GGA-PBEsol run on orthorhombic Al2Ni2CoTi (010) [Amm2], 6.2 Å thick layer finished: work function = 4.71 eV
GGA-PBEsol run on monoclinic MnTaSi4 (100) [C2/m], 11.7 Å thick layer finished: work function = 4.79 eV